Calculated properties

When AuNi2Te6 in P-31m, #162 is calculated with HSE06, the near-Fermi-level density of states (DOS, window half-width ≈ 0.2 eV) is 0.450 states/eV per atom.
When Ga4NP3 in Pm-3m, #221 (on the lattice of Ga4As3N) is calculated with LDA (remark: doubtful), the near-Fermi-level density of states (DOS, window half-width ≈ 0.2 eV) is 0.518 states/eV per atom.
When S2Se2SnW in R3m, #160 (at 1.5 GPa) is calculated with LDA, the near-Fermi-level density of states (DOS, window half-width ≈ 0.2 eV) is 0.219 states/eV per atom.
When K2O6RuSc in Fm-3m, #225 is calculated with r²SCAN, the near-Fermi-level density of states (DOS, window half-width ≈ 0.2 eV) is 0.380 states/eV per atom, the arithmetic mean of the Voigt and Reuss shear moduli is 88.23 GPa, the E_VRH is 220.0 GPa, the elastic modulus C11 is 298.8 GPa, the elastic modulus C12 is 67.77 GPa and the elastic modulus C44 is 73.61 GPa.
When MnTaSe3 in P21/m (at 1 GPa) is calculated with LDA, the near-Fermi-level density of states (DOS, window half-width ≈ 0.2 eV) is 0.549 states/eV per atom and the maximum local spin moment is 3.115 Bohr magnetons.
We ran r2SCAN-L on Y2OsPt3Si4 in P-4m2 (+2.4% biaxial strain in the (001) plane, other dimensions held) and found that its near-Fermi-level density of states (DOS, window half-width ≈ 0.2 eV) is 0.310 states/eV per atom.
When ZrS in P4/nmm (+3% biaxial strain in the (110) plane) is calculated with vdW-DF3-opt2, the near-Fermi-level density of states (DOS, window half-width ≈ 0.2 eV) is 0.729 states/eV per atom, the mean carrier speed at the Fermi energy is 4.383 10⁵ m/s, the E_strained − E_unstrained is 27.44 meV per atom and the mean in-plane normal stress in the tension-positive convention is 7.713 GPa.
We ran WC on BiMgSSe in R3m, #160 and found that its near-Fermi-level density of states (DOS, window half-width ≈ 0.2 eV) is 0.361 states/eV per atom and its mean carrier speed at the Fermi energy is 5.774 10⁵ m/s.
We ran HSE06 on Ni3Se4V in P-42m, #111 (-1% biaxial strain in the (001) plane) and found that its near-Fermi-level density of states (DOS, window half-width ≈ 0.2 eV) is 0.696 states/eV per atom, its E_strained − E_unstrained is 0.838 meV per atom and its mean in-plane normal stress in the tension-positive convention is -0.767 GPa.
We ran LDA on Cl6K2Ta in Fm-3m, #225 (+1% biaxial strain in the (110) plane, other dimensions held) and found that its near-Fermi-level density of states (DOS, window half-width ≈ 0.2 eV) is 0.955 states/eV per atom.
When Ag5Cu3 in I4mm (-3% uniaxial strain along [100]) is calculated with r²SCAN, the near-Fermi-level density of states (DOS, window half-width ≈ 0.2 eV) is 0.251 states/eV per atom, the E_strained − E_unstrained is 2.967 meV per atom and the uniaxial tensile stress (negative in compression) is -1.886 GPa.
When AuIn3Zr4 in P4/mmm, #123 is calculated with PBEsol, the near-Fermi-level density of states (DOS, window half-width ≈ 0.2 eV) is 0.645 states/eV per atom, the arithmetic mean of the Voigt and Reuss shear moduli is 52.99 GPa, the E_VRH is 137.2 GPa, the elastic modulus C11 is 164.0 GPa, the elastic modulus C12 is 71.67 GPa and the elastic modulus C13 is 93.17 GPa.